Relaxed structures from a DFT study of an O vacancy near the interface of Hf0.5Zr0.5O2/SiO2 on Si(001)

They can include metastable forms and reference structures, such as a clean host or a free molecule. Learned potentials proposed many of the starting structures, and made any amorphous part.

A periodic cell (H4Hf17O129Si122Zr16), relaxed in r2SCAN:
288
Lattice="10.8885 0 0 0 10.8885 0 1.0861 -0.355 38.0228" pbc="T T T"
O 2.866 2.699 0.137
O 8.33 8.084 0.204
Si 4.036 3.834 0.289
Si 9.466 9.247 0.271
Si 1.596 1.71 0.403
Si 2.01 7.024 0.371
Si 4.117 9.359 0.425
Si 7.208 6.946 0.5
Si 7.513 1.775 0.563
Si 9.188 3.548 0.605
Si 0.248 8.118 1.542
Si 2.829 0.022 1.608
Si 8.48 -0.008 1.715
Si 5.677 2.751 1.653
Si 3.026 5.432 1.721
Si 8.313 5.352 1.797
Si 5.64 8.161 1.752
Si 0.107 2.728 1.853
Si 4.277 1.34 2.975
Si 9.794 6.756 2.998
Si 1.54 9.494 2.999
Si 1.567 4.117 3.074
Si 4.348 6.763 3.133
Si 7.042 9.536 3.054
Si 9.79 1.256 3.195
Si 6.936 4.064 3.162
Si 5.632 -0.016 4.388
Si 2.935 2.694 4.381
Si 8.355 2.663 4.446
Si 0.219 5.446 4.444
Si 2.918 8.146 4.39
Si 8.412 8.122 4.373
Si 5.651 5.42 4.539
Si 0.261 10.792 4.495
Si 1.615 1.321 5.793
Si 6.989 1.313 5.788
Si 4.262 4.028 5.811
Si 9.742 4.043 5.782
Si 1.577 6.796 5.789
Si 7.067 6.786 5.81
Si 9.745 9.447 5.802
Si 4.293 9.493 5.77
Si 8.368 -0.058 7.121
Si 0.221 2.673 7.139
Si 2.917 5.416 7.141
Si 5.668 8.135 7.145
Si 2.956 -0.038 7.169
Si 5.644 2.671 7.153
Si 8.4 5.396 7.173
Si 0.212 8.104 7.174
Si 4.322 1.314 8.541
Si 9.726 1.3 8.485
Si 7.012 4.021 8.511
Si 1.576 4.052 8.501
Si 4.302 6.748 8.502
Si 1.577 9.469 8.513
Si 7.036 9.486 8.513
Si 9.756 6.746 8.552
Si 11.064 -0.081 9.845
Si 5.699 -0.05 9.887
Si 8.36 2.64 9.867
Si 2.961 2.716 9.857
Si 5.654 5.378 9.871
Si 11.113 5.373 9.898
Si 2.954 8.112 9.871
Si 8.374 8.114 9.889
Si 1.569 1.311 11.102
Si 9.712 4.003 11.213
Si 1.598 6.744 11.239
Si 6.998 6.743 11.23
Si 4.359 9.455 11.221
Si 7.036 1.286 11.3
Si 4.33 4.032 11.291
Si 9.713 9.472 11.281
Si 2.976 0.01 12.426
Si 11.076 2.579 12.484
Si 2.981 5.433 12.632
Si 8.357 5.384 12.569
Si 11.112 8.098 12.588
Si 8.333 -0.109 12.716
Si 5.689 2.649 12.679
Si 5.678 8.082 12.653
Si 1.557 3.966 13.761
Si 1.682 9.513 13.76
Si 9.726 6.74 13.935
Si 4.288 1.235 13.962
Si 9.784 1.241 13.975
Si 7.054 4.038 14.026
Si 4.282 6.799 14.101
Si 6.988 9.402 14.154
Si 2.641 2.428 15.126
Si 10.956 5.134 15.084
Si 0.568 0.085 15.18
Si 8.752 2.911 15.238
Si 3.289 8.66 15.232
Si 5.09 10.309 15.263
Si 5.894 5.624 15.361
Si 8.213 7.774 15.445
O 1.565 1.3 15.611
O 9.88 4.023 15.699
O 7.056 6.682 15.827
H 0.869 5.8 16.134
O 3.072 3.133 16.524
O 8.178 2.203 16.593
O 11.242 10.169 16.597
O 5.234 5.086 16.75
O 2.482 8.496 16.685
H 5.377 10.731 16.665
O 8.916 8.123 16.898
Si 1.329 9.266 17.549
O 10.001 5.912 17.872
Si 2.535 3.303 18.042
O 1.088 4.065 18.04
Si 7.971 2.642 18.136
Si 9.765 7.486 18.131
O 6.487 3.298 18.233
Si 5.35 4.456 18.228
O 11.205 8.219 18.265
O 9.274 3.518 18.557
Si 10.529 4.566 18.631
O 3.845 4.029 18.721
O 2.112 10.148 18.665
O 2.292 1.884 18.755
O 7.889 1.346 19.075
O 5.957 5.531 19.283
O 8.931 7.673 19.547
Si 1.868 0.58 19.592
O 11.136 0.573 19.861
O 6.708 10.068 20.009
O 10.787 4.937 20.164
Si 7.788 0.384 20.359
Si 6.397 5.324 20.831
Si 10.06 -0.088 20.865
O 2.688 0.567 20.981
Si 9.19 8.045 21.1
O 10.388 9.146 21.097
O 7.867 4.803 21.221
O 6.331 6.837 21.449
Hf 5.964 8.912 21.404
O 5.294 4.308 21.495
O 7.338 1.062 21.749
O 3.212 5.883 21.692
Zr 9.863 4.598 21.852
O 4.069 8.376 21.881
O 7.933 8.693 21.985
O 9.507 6.829 22.121
O 10.219 2.752 22.213
O 2.886 3.241 22.206
Si 3.886 4.504 22.23
O 1.475 7.854 22.174
O 10.509 0.188 22.416
Si 2.95 7.317 22.39
O 5.276 10.461 22.607
Hf 3.167 1.144 22.822
O 11.422 5.09 23.188
Zr 11.547 9.363 23.244
Zr 7.652 6.738 23.299
O 2.486 10.066 23.392
Hf 6.576 0.947 23.606
O 4.932 2.092 23.614
O 1.566 1.847 23.706
O 6.492 5.16 23.824
Hf 10.367 1.696 23.878
O 3.829 4.74 23.88
O 8.902 5.005 23.952
O 5.882 7.751 23.97
O 8.35 2.088 24.068
O 3.312 7.335 24.062
Hf 1.83 3.901 24.17
Zr 4.416 9.314 24.18
O 11.479 7.945 24.741
O 10.723 -0.17 24.812
Zr 10.455 6.124 24.804
O 8.717 7.561 24.816
O 6.283 10.227 24.894
Zr 7.526 3.739 25.037
Hf 5.053 6.06 24.981
O 3.745 0.432 25.087
O 10.987 3.217 25.244
O 6.566 1.753 25.624
O 1.408 5.567 25.561
Zr 4.554 2.324 25.814
O 2.694 3.11 25.898
O 5.598 4.147 25.91
Hf 2.169 7.402 26.076
O 3.735 8.86 26.091
O 6.703 6.384 26.337
O 3.801 6.145 26.54
O 8.64 9.843 26.577
O 9.769 6.089 26.676
Zr 6.833 -0.164 26.807
Hf 8.302 7.678 26.833
Hf 10.549 10.554 26.813
O 1.485 0.9 26.934
O 1.278 9.21 26.939
O 7.996 3.832 26.951
Zr 3.026 10.563 26.983
O 9.948 1.583 27.089
Hf 0.909 2.836 27.149
O 4.72 0.934 27.408
O 6.526 8.87 27.618
Zr 6.489 5.006 27.905
O 1.915 6.961 28.111
O 9.943 7.997 28.128
O 7.308 1.199 28.246
O 10.391 4.016 28.255
O 4.911 3.672 28.387
O 2.245 3.814 28.362
Hf 8.885 2.594 28.455
Zr 3.343 5.533 28.53
O 7.994 6.257 28.599
Hf 9.927 5.943 28.836
O 5.201 6.451 28.908
O 10.61 10.417 28.925
O 2.773 9.786 28.957
Zr 11.696 8.593 29.056
Zr 5.618 1.942 29.255
O 0.879 1.949 29.438
Hf 5.775 8.378 29.45
O 7.28 3.541 29.459
O 5.426 10.524 29.714
O 3.731 1.561 29.944
O 11.07 6.988 30.201
O 9.233 1.951 30.348
Hf 2.341 3.007 30.261
O 2.926 5.13 30.427
O 7.37 8.23 30.459
Hf 3.631 10.422 30.593
Zr 10.876 0.555 30.661
O 9.527 4.742 30.807
O 4.421 8.523 30.965
O 11.769 9.422 30.98
O 5.823 2.585 31.314
Zr 7.903 3.307 31.481
O 1.971 0.915 31.67
O 1.035 3.752 31.703
Si 10.561 4.564 32.028
Si 7.697 8.465 32.022
O 3.473 3.405 32.156
O 7.073 5.02 32.153
Hf 11.151 7.919 32.225
O 2.387 7.267 32.325
O 9.161 7.916 32.293
O 9.864 0.178 32.379
O 7.447 10.021 32.358
Zr 2.502 5.228 32.536
Si 4.817 2.65 32.597
O 7.768 1.766 32.721
O 11.206 5.87 32.712
O 3.21 9.885 32.767
O 6.496 7.666 32.867
Si 8.382 0.305 33.001
O 4.274 1.156 32.967
O 4.728 6.004 33.033
Hf 4.05 8.004 33.03
Si 2.754 0.524 33.062
O 9.759 3.636 33.136
Si 6.373 6.01 33.186
O 5.425 3.366 33.933
O 11.192 8.754 34.026
O 1.926 0.816 34.382
O 2.43 5.244 34.497
O 8.228 0.095 34.619
O 7.18 5.88 34.598
Si 9.98 3.468 34.796
O 3.405 7.662 34.894
O 11.505 2.914 35.145
O 8.79 2.532 35.328
O 9.255 7.492 35.336
O 3.478 2.577 35.414
O 9.634 4.938 35.361
Si 1.951 1.984 35.518
Si 5.105 2.835 35.458
Si 2.442 6.495 35.524
Si 10.751 8.165 35.453
Si 7.802 1.274 35.637
O 6.192 1.61 35.603
Si 8.483 6.084 35.559
O 11.822 7.01 35.824
O 5.433 3.828 36.713
O 10.802 9.239 36.702
O 1.863 1.281 36.978
O 2.875 5.9 36.976
O 8.155 0.798 37.131
O 7.866 5.996 37.06
H 5.86 9.573 37.24
H 10.758 3.616 37.298
O 4.123 7.868 37.971

A periodic cell (H4Hf17O129Si122Zr16, charge +2), relaxed in r2SCAN:
288
Lattice="10.8885 0 0 0 10.8885 0 1.0861 -0.355 38.0228" pbc="T T T"
O 2.881 2.74 0.181
Si 4.057 3.869 0.249
O 8.362 8.113 0.243
Si 9.491 9.28 0.23
Si 2.047 7.061 0.337
Si 1.613 1.74 0.387
Si 4.161 9.4 0.4
Si 7.545 1.808 0.529
Si 7.236 6.969 0.475
Si 9.231 3.589 0.577
Si 0.29 8.162 1.542
Si 2.874 0.062 1.609
Si 5.716 2.796 1.65
Si 8.521 0.034 1.711
Si 3.065 5.474 1.719
Si 8.36 5.384 1.795
Si 5.681 8.204 1.751
Si 0.136 2.773 1.858
Si 4.322 1.385 2.962
Si 9.839 6.798 2.981
Si 1.583 9.538 2.991
Si 7.09 9.576 3.041
Si 1.612 4.158 3.059
Si 4.39 6.807 3.12
Si 9.827 1.298 3.191
Si 6.978 4.107 3.154
Si 5.687 0.037 4.393
Si 2.987 2.742 4.39
Si 0.267 5.492 4.449
Si 2.967 8.197 4.401
Si 8.464 8.169 4.382
Si 8.402 2.713 4.459
Si 5.698 5.47 4.543
Si 0.31 10.84 4.503
Si 1.667 1.37 5.794
Si 7.044 1.359 5.793
Si 4.317 4.079 5.812
Si 9.797 4.091 5.784
Si 1.632 6.839 5.787
Si 7.12 6.833 5.809
Si 4.351 9.546 5.767
Si 9.802 9.494 5.805
Si 8.43 -0.006 7.142
Si 3.019 0.017 7.184
Si 0.282 2.727 7.159
Si 5.705 2.727 7.169
Si 8.46 5.449 7.189
Si 2.978 5.468 7.162
Si 0.276 8.156 7.19
Si 5.73 8.192 7.161
Si 4.388 1.37 8.55
Si 9.792 1.353 8.498
Si 1.639 4.104 8.517
Si 7.077 4.075 8.521
Si 4.37 6.805 8.511
Si 1.647 9.523 8.52
Si 7.1 9.539 8.529
Si 9.822 6.798 8.56
Si 5.771 0.019 9.917
Si 11.136 -0.027 9.871
Si 8.429 2.698 9.896
Si 3.03 2.772 9.883
Si 0.294 5.434 9.928
Si 5.726 5.44 9.898
Si 3.032 8.179 9.897
Si 8.45 8.171 9.915
Si 1.647 1.361 11.12
Si 9.779 4.063 11.236
Si 7.079 6.803 11.248
Si 4.44 9.52 11.244
Si 7.117 1.347 11.331
Si 4.404 4.091 11.307
Si 1.676 6.813 11.253
Si 9.792 9.526 11.304
Si 3.048 0.071 12.48
Si 11.154 2.632 12.514
Si 8.432 5.447 12.622
Si 11.194 8.155 12.632
Si 5.772 2.724 12.713
Si 3.064 5.509 12.652
Si 5.788 8.166 12.683
Si 8.425 -0.052 12.757
Si 1.624 4.05 13.755
Si 1.765 9.561 13.808
Si 4.383 1.304 13.987
Si 9.89 1.281 14.007
Si 9.819 6.792 13.977
Si 7.123 4.111 14.073
Si 4.385 6.886 14.09
Si 7.105 9.46 14.208
Si 2.724 2.534 15.124
Si 11.031 5.171 15.146
Si 0.684 0.136 15.28
Si 8.821 2.939 15.267
Si 3.402 8.721 15.269
Si 5.2 10.386 15.296
Si 5.98 5.743 15.416
Si 8.366 7.836 15.549
O 1.658 1.396 15.573
O 9.938 4.062 15.724
O 7.178 6.759 15.876
H 0.935 5.82 16.209
O 3.084 3.291 16.499
O 8.214 2.158 16.55
H 5.481 -0.075 16.693
O 2.627 8.521 16.712
O 0.59 10.277 16.724
O 5.204 5.311 16.767
O 9.129 8.167 16.959
Si 1.581 9.362 17.668
Si 2.539 3.371 18.037
O 6.418 3.373 17.976
O 10.11 5.976 18.005
Si 7.851 2.609 18.077
O 1.026 3.997 18.058
Si 5.317 4.542 18.191
Si 9.965 7.58 18.258
O 0.538 8.313 18.356
O 9.159 3.507 18.51
O 2.442 1.92 18.708
O 3.803 4.181 18.689
Si 10.466 4.514 18.66
O 2.534 10.238 18.652
O 7.513 1.288 18.943
O 4.827 0.944 19.2
O 5.978 5.469 19.329
Si 3.219 0.671 19.393
O 9.126 7.835 19.635
O 6.329 9.881 19.813
Si 6.313 0.634 19.868
O 10.703 4.752 20.222
Si 6.318 5.135 20.885
O 2.96 0.579 20.965
Si 10.774 1.289 21.006
O 7.781 4.543 21.206
Si 9.154 8.1 21.246
Hf 5.856 8.699 21.285
O 6.618 1.17 21.371
O 5.172 4.125 21.467
O 6.251 6.619 21.537
O 3.118 5.734 21.712
O 10.176 9.225 21.654
Zr 9.723 4.559 21.884
O 4.003 8.198 21.872
O 10.178 2.524 22.009
O 7.744 8.565 21.981
O 9.338 6.694 22.087
O 1.404 7.711 22.15
O 2.704 3.144 22.207
Si 3.771 4.341 22.225
O 11.315 0.45 22.33
Si 2.869 7.172 22.399
O 5.379 10.173 22.559
Hf 2.961 1.047 22.888
Zr 11.501 9.283 23.149
O 11.287 4.927 23.201
Zr 7.537 6.664 23.343
O 2.528 9.931 23.33
Hf 6.475 0.875 23.379
O 4.777 1.914 23.538
O 8.31 1.964 23.846
O 6.413 5.024 23.837
O 3.783 4.571 23.888
O 8.817 4.916 23.943
Hf 10.376 1.618 23.983
O 1.529 1.905 23.95
O 3.235 7.191 24.065
O 5.8 7.613 24.061
Zr 4.378 9.194 24.134
Hf 1.776 3.903 24.274
O 10.536 -0.228 24.719
O 11.413 7.868 24.715
Zr 10.361 6.071 24.812
O 8.651 7.49 24.824
O 6.141 10.225 24.855
Zr 7.449 3.612 25.015
Hf 4.972 5.934 25.008
O 3.586 0.383 25.078
O 10.855 3.168 25.309
O 6.511 1.721 25.466
O 1.313 5.514 25.577
Zr 4.47 2.239 25.722
O 2.643 3.084 26.003
O 5.529 4.051 25.953
Hf 2.097 7.362 26.055
O 3.656 8.803 26.066
O 6.63 6.312 26.346
O 3.714 6.071 26.548
O 8.561 9.773 26.53
Zr 6.763 -0.214 26.724
O 9.692 6.024 26.679
Hf 8.221 7.618 26.832
Hf 10.46 10.471 26.796
O 1.372 0.826 26.887
O 7.923 3.763 26.925
O 1.199 9.159 26.9
Zr 2.949 10.516 26.937
O 9.846 1.494 27.052
Hf 0.852 2.768 27.207
O 4.651 0.922 27.348
O 6.458 8.84 27.587
Zr 6.424 4.95 27.913
O 1.852 6.933 28.103
O 9.878 7.951 28.106
O 7.202 1.165 28.174
O 10.299 3.945 28.261
Hf 8.796 2.522 28.412
O 2.138 3.826 28.407
O 4.824 3.689 28.483
Zr 3.294 5.515 28.546
O 7.934 6.204 28.608
Hf 9.864 5.885 28.824
O 5.149 6.441 28.899
O 2.692 9.745 28.929
O 10.536 10.373 28.892
Zr 11.635 8.544 29.027
Zr 5.539 1.903 29.223
O 0.849 1.895 29.406
O 7.225 3.485 29.443
Hf 5.731 8.363 29.428
O 5.343 10.492 29.681
O 3.665 1.519 29.933
O 11.004 6.95 30.193
O 9.172 1.887 30.317
Hf 2.297 2.982 30.263
O 7.335 8.243 30.439
O 2.878 5.117 30.456
Zr 10.817 0.515 30.629
Hf 3.547 10.379 30.561
O 9.479 4.69 30.816
O 4.37 8.493 30.95
O 11.722 9.388 30.951
O 5.785 2.519 31.303
Zr 7.854 3.262 31.451
O 1.917 0.886 31.67
O 0.994 3.709 31.707
Si 10.522 4.527 32.027
Si 7.66 8.449 32.004
O 3.44 3.374 32.155
O 7.035 4.971 32.159
Hf 11.109 7.88 32.188
O 2.348 7.236 32.325
O 9.121 7.894 32.293
O 9.834 0.146 32.37
O 7.408 9.998 32.381
Zr 2.464 5.199 32.529
Si 4.782 2.608 32.58
O 7.749 1.749 32.739
O 11.169 5.836 32.707
O 6.461 7.635 32.839
O 3.162 9.856 32.757
Si 8.357 0.282 32.997
O 4.229 1.132 32.993
O 4.696 5.977 33.046
Hf 4.02 7.981 32.994
Si 2.711 0.495 33.052
O 9.739 3.607 33.155
Si 6.343 5.984 33.172
O 5.407 3.332 33.913
O 11.185 8.725 34.001
O 1.906 0.8 34.392
O 2.395 5.23 34.512
O 8.225 0.084 34.628
O 7.168 5.877 34.592
Si 9.967 3.459 34.796
O 3.389 7.665 34.889
O 11.49 2.904 35.173
O 8.785 2.531 35.368
O 3.47 2.567 35.443
Si 5.096 2.821 35.431
O 9.623 4.93 35.376
O 9.25 7.491 35.353
Si 10.751 8.157 35.425
Si 1.941 1.977 35.506
Si 8.475 6.081 35.535
Si 2.43 6.5 35.502
Si 7.796 1.267 35.629
O 6.185 1.605 35.63
O 11.819 7.021 35.863
O 5.433 3.837 36.685
O 10.799 9.258 36.674
O 1.868 1.289 36.992
O 2.892 5.923 36.973
O 8.148 0.794 37.141
O 7.872 6.014 37.061
H 5.901 9.615 37.218
H 10.834 3.687 37.295
O 4.166 7.904 37.977

A periodic cell (H4Hf17O129Si122Zr16, charge +2), relaxed in r2SCAN:
288
Lattice="10.8885 0 0 0 10.8885 0 1.0861 -0.355 38.0228" pbc="T T T"
O 2.851 2.741 0.189
O 8.324 8.12 0.244
Si 9.466 9.273 0.232
Si 4.033 3.863 0.259
Si 2.014 7.045 0.338
Si 1.587 1.736 0.391
Si 4.118 9.395 0.395
Si 7.518 1.804 0.531
Si 7.209 6.965 0.472
Si 9.196 3.586 0.575
Si 0.252 8.147 1.542
Si 2.835 0.056 1.609
Si 8.485 0.027 1.71
Si 5.682 2.783 1.652
Si 3.029 5.465 1.725
Si 5.64 8.196 1.739
Si 8.321 5.379 1.796
Si 0.098 2.766 1.853
Si 4.277 1.38 2.962
Si 9.793 6.794 2.982
Si 1.536 9.533 2.985
Si 7.042 9.572 3.031
Si 1.565 4.154 3.056
Si 4.345 6.808 3.117
Si 9.782 1.297 3.187
Si 6.933 4.104 3.151
Si 5.635 0.028 4.387
Si 2.934 2.735 4.385
Si 0.215 5.485 4.446
Si 2.914 8.193 4.396
Si 8.409 8.163 4.375
Si 8.351 2.708 4.455
Si 5.646 5.464 4.537
Si 0.258 10.834 4.495
Si 1.606 1.367 5.787
Si 6.984 1.358 5.784
Si 4.258 4.077 5.803
Si 9.737 4.09 5.779
Si 1.571 6.84 5.78
Si 7.059 6.831 5.801
Si 4.29 9.544 5.761
Si 9.74 9.494 5.794
Si 8.364 -0.01 7.13
Si 0.216 2.722 7.149
Si 2.952 0.012 7.176
Si 5.639 2.723 7.159
Si 8.392 5.445 7.18
Si 2.913 5.465 7.15
Si 0.206 8.153 7.179
Si 5.663 8.185 7.151
Si 4.313 1.37 8.537
Si 9.717 1.355 8.486
Si 1.566 4.106 8.501
Si 7.002 4.076 8.51
Si 4.296 6.803 8.501
Si 9.744 6.803 8.548
Si 1.572 9.521 8.51
Si 7.027 9.537 8.511
Si 5.69 0.009 9.895
Si 11.055 -0.028 9.856
Si 8.349 2.697 9.883
Si 2.952 2.774 9.867
Si 5.647 5.437 9.888
Si 11.103 5.434 9.905
Si 2.949 8.169 9.884
Si 8.364 8.169 9.904
Si 1.562 1.367 11.099
Si 9.695 4.076 11.212
Si 1.586 6.807 11.24
Si 6.985 6.808 11.243
Si 4.354 9.514 11.222
Si 7.022 1.343 11.305
Si 4.317 4.093 11.296
Si 9.701 9.53 11.286
Si 2.965 0.071 12.446
Si 11.065 2.645 12.484
Si 2.965 5.501 12.646
Si 8.348 5.453 12.603
Si 11.101 8.159 12.608
Si 8.319 -0.053 12.732
Si 5.675 2.712 12.691
Si 5.671 8.156 12.681
Si 1.533 4.036 13.755
Si 1.666 9.579 13.766
Si 4.276 1.299 13.97
Si 9.774 1.31 13.955
Si 7.027 4.105 14.03
Si 9.722 6.812 13.963
Si 4.248 6.888 14.102
Si 6.984 9.47 14.185
Si 2.617 2.504 15.133
Si 10.947 5.194 15.119
Si 0.543 0.154 15.2
Si 8.73 2.965 15.242
Si 3.261 8.751 15.278
Si 5.085 10.391 15.293
Si 5.86 5.706 15.37
Si 8.219 7.839 15.508
O 1.55 1.365 15.608
O 9.855 4.08 15.678
O 7.045 6.744 15.787
H 0.859 5.841 16.177
O 3.047 3.266 16.484
O 8.151 2.22 16.556
O 11.181 10.213 16.578
H 5.381 -0.063 16.686
O 5.174 5.232 16.75
O 2.454 8.614 16.715
O 8.876 8.14 16.971
Si 1.259 9.342 17.585
O 9.992 5.944 17.926
Si 2.538 3.381 18.031
O 1.056 4.073 18.044
Si 7.913 2.69 18.101
O 6.451 3.396 18.097
Si 5.323 4.553 18.215
Si 9.739 7.516 18.224
O 11.182 8.248 18.26
O 9.245 3.531 18.497
O 2.447 1.924 18.675
O 3.817 4.152 18.694
Si 10.498 4.57 18.651
O 1.967 10.258 18.696
O 7.756 1.409 19.032
O 5.947 5.573 19.296
Si 1.881 0.727 19.597
O 8.943 7.702 19.638
O 11.193 1.026 19.885
O 6.965 10.079 20.095
O 10.747 4.857 20.201
Si 7.833 0.561 20.414
Si 6.405 5.255 20.829
O 2.744 0.607 20.942
Si 10.096 0.97 21.079
O 7.858 4.614 21.08
Si 9.233 8.015 21.221
Hf 6.079 8.867 21.37
O 10.433 9.002 21.381
O 5.318 4.216 21.473
O 6.407 6.744 21.491
O 7.182 1.244 21.72
O 3.294 5.808 21.681
Zr 9.757 4.494 21.837
O 10.023 2.459 21.877
O 4.18 8.3 21.911
O 9.403 6.65 22.121
O 1.572 7.737 22.132
O 7.936 8.613 22.119
O 2.889 3.188 22.199
Si 3.921 4.418 22.233
O 10.73 0.25 22.411
Si 3.043 7.239 22.377
O 5.406 10.354 22.587
Hf 3.146 1.088 22.824
Zr 0.665 9.256 23.092
O 11.329 4.84 23.155
O 2.535 10.013 23.296
Zr 7.624 6.691 23.372
Hf 6.583 0.91 23.594
O 4.914 2.011 23.616
O 1.546 1.838 23.692
O 6.476 5.07 23.839
O 3.85 4.652 23.887
Hf 10.405 1.574 23.996
O 8.879 4.907 23.953
O 8.406 2.032 24.05
O 3.35 7.251 24.056
O 5.894 7.672 24.06
Zr 4.429 9.245 24.134
Hf 1.858 3.854 24.19
O 11.486 7.864 24.666
O 10.662 -0.217 24.819
Zr 10.45 6.05 24.774
O 8.751 7.496 24.843
O 6.243 10.193 24.916
Hf 5.049 5.985 25.008
O 3.702 0.377 25.069
Zr 7.519 3.671 25.061
O 11.003 3.131 25.287
O 1.419 5.511 25.484
O 6.586 1.717 25.598
Zr 4.552 2.256 25.79
O 2.698 3.034 25.92
O 5.59 4.078 25.956
Hf 2.155 7.357 26.033
O 3.714 8.801 26.052
O 6.724 6.3 26.347
O 3.78 6.091 26.547
O 8.624 9.774 26.581
O 9.807 6.019 26.66
Zr 6.817 -0.234 26.808
Hf 8.311 7.611 26.841
Hf 10.527 10.466 26.837
O 1.462 0.818 26.93
O 1.265 9.142 26.911
Zr 3.022 10.502 26.941
O 8 3.774 26.97
O 9.933 1.502 27.093
Hf 0.918 2.755 27.179
O 4.716 0.883 27.388
O 6.52 8.801 27.616
Zr 6.495 4.947 27.933
O 1.876 6.884 28.079
O 9.958 7.946 28.11
O 7.292 1.145 28.243
O 10.394 3.941 28.265
O 2.246 3.771 28.37
Hf 8.879 2.527 28.45
O 4.904 3.64 28.452
Zr 3.341 5.493 28.524
O 8.026 6.192 28.602
Hf 9.958 5.881 28.814
O 5.203 6.408 28.91
O 2.778 9.707 28.924
O 10.613 10.356 28.937
Zr 0.829 8.533 29.038
Zr 5.61 1.886 29.255
O 0.899 1.888 29.438
Hf 5.775 8.335 29.449
O 7.287 3.481 29.469
O 5.403 10.465 29.705
O 3.728 1.502 29.955
O 11.073 6.949 30.202
Hf 2.353 2.967 30.26
O 9.242 1.892 30.353
O 2.904 5.109 30.433
O 7.379 8.204 30.452
Hf 3.598 10.359 30.571
Zr 10.884 0.506 30.661
O 9.54 4.688 30.808
O 4.412 8.471 30.968
O 0.933 9.378 30.969
O 5.842 2.514 31.324
Zr 7.916 3.258 31.472
O 1.978 0.876 31.685
O 1.049 3.701 31.715
Si 10.576 4.522 32.023
Si 7.708 8.432 32.013
O 3.496 3.378 32.143
O 7.082 4.97 32.157
Hf 11.162 7.876 32.194
O 2.394 7.232 32.338
O 9.172 7.886 32.297
O 9.882 0.124 32.389
O 7.454 9.985 32.373
Zr 2.513 5.195 32.522
Si 4.83 2.613 32.592
O 11.218 5.831 32.708
O 7.797 1.735 32.75
O 3.234 9.855 32.778
O 6.507 7.627 32.856
Si 8.399 0.265 33.004
O 4.277 1.143 33.025
O 4.735 5.968 33.039
Hf 4.066 7.973 33.014
Si 2.768 0.49 33.068
O 9.774 3.607 33.147
Si 6.381 5.974 33.172
O 5.434 3.349 33.927
O 11.218 8.72 34.01
O 1.938 0.788 34.396
O 2.426 5.215 34.505
O 8.243 0.066 34.633
O 7.191 5.856 34.595
Si 9.989 3.45 34.791
O 3.423 7.643 34.902
O 11.51 2.896 35.166
O 8.807 2.518 35.357
O 3.486 2.562 35.447
Si 5.111 2.82 35.437
O 9.645 4.917 35.376
O 9.271 7.476 35.35
Si 10.771 8.144 35.426
Si 1.957 1.97 35.504
Si 8.496 6.067 35.536
Si 2.451 6.48 35.502
Si 7.809 1.26 35.62
O 6.2 1.604 35.623
O 11.84 7.008 35.859
O 5.434 3.827 36.7
O 10.803 9.241 36.679
O 1.861 1.283 36.987
O 2.891 5.894 36.976
O 8.146 0.79 37.136
O 7.878 5.999 37.054
H 5.852 9.611 37.21
H 10.797 3.681 37.292
O 4.117 7.902 37.98
